Simulation summary

amorphous InGaZnO4 (cooled at 3 K/ps), O atom (bonded to 2 In and 1 Ga; to 2 In, 1 Ga and 1 Zn without the defect; 3.36 Å from the defect) at an O vacancy (charge 0; the missing O was bonded to 1 In, 1 Ga and 1 Zn; nearest metals In at 1.7 Å, Zn at 2.0 Å, Ga at 2.1 Å, Zn at 2.8 Å and Ga at 3.1 Å) | r²SCAN (remark: such values missed their lab check; a learned potential made the glass; it may ionize in a larger cell) | ¹⁷O NMR quadrupolar coupling parameter C_Q: 4.20 MHz | quadrupole asymmetry parameter η: 0.55